Formula & Space group & System & Method & Result \\
\hline
Bi$_3$O$_4$Cl & C2/c & T/K = 300 & r²SCAN & median group velocity v$_g$ of the heat carriers in the direction of maximum thermal conductivity 1.2 km s⁻¹; median lifetime of the phonons responsible for heat conduction along the easiest heat-flow direction 3.5 ps \\
PdCoF$_6$ & R$\bar{3}$ & - & HSE & high-frequency dielectric constant 3.91; n 1.98; linear birefringence 0.100; below-bandgap Fresnel reflectance 0.108; high-frequency polarizability α$_∞$ 11.4 Å³ per formula unit \\